r²SCAN+rVV10 predicts that an inhibitor layer of imidazole (bound by imidazole → C3H3N2* + ½ H2) on bare Ru(0001) (1.57 nm² cell, 0.6 molecules per nm²) (remark: this form may be reached only by further steps) has a ⟨d(C–Ru)⟩ for bonds to the surface of 2.44 Å, a ⟨d(N–Ru)⟩ for bonds to the surface of 2.13 Å, a Bader charge of the largest adsorbed moiety of a molecule, averaged over the molecules of -0.60 e and a change in surface dipole moment per simulation cell from the uninhibited surface (positive when its positive end faces outward) of 0.24 e Å.